DFT results

CO2-III / AFQMC / cohesive energy of the solid: 5.695 eV per atom
davemaoite (CaSiO3) (space group #221) / AFQMC / cohesive energy of the solid: 6.094 eV per atom
InGaN2 (space group #164) / AFQMC / cohesive energy of the solid: 3.819 eV per atom
Na2GaH5 (space group #123) / AFQMC / cohesive energy of the solid: 2.164 eV per atom
Mg3ZnN2O (space group P4/mmm) / AFQMC / cohesive energy of the solid: 3.883 eV per atom
ZnAlPSe (space group #160) / AFQMC / cohesive energy of the solid: 3.584 eV per atom
CsHS (space group P21/m) / AFQMC / cohesive energy of the solid: 2.997 eV per atom
AsOF (space group #4) / AFQMC / cohesive energy of the solid: 3.878 eV per atom
As2TeSeBr2 (space group #6), Pm order with 46% unlike pairs / AFQMC / cohesive energy of the solid: 2.510 eV per atom
CdS (space group Cmcm) / AFQMC / cohesive energy of the solid: 2.640 eV per atom [lab value: CdS (phase not stated): cohesive energy 2.86 eV per atom (four-coordinate structure)]
RbCl (space group #160) / AFQMC / cohesive energy of the solid: 3.299 eV per atom [lab value: RbCl (Fm-3m): cohesive energy 639 kJ/mol (heats of formation)]
InSeS (space group C2/m) / AFQMC / cohesive energy of the solid: 3.333 eV per atom
C3H12AlN (space group #160) / AFQMC / cohesive energy of the solid: 3.631 eV per atom
RbBr (space group #160) / AFQMC / cohesive energy of the solid: 3.070 eV per atom [lab value: RbBr (Fm-3m): cohesive energy 141.6 kcal/mol (298 K)]
Si4AsN3O2 (space group #1), P1 order with 54% unlike pairs / AFQMC / cohesive energy of the solid: 5.582 eV per atom
SnSSe (space group #46) / AFQMC / cohesive energy of the solid: 3.370 eV per atom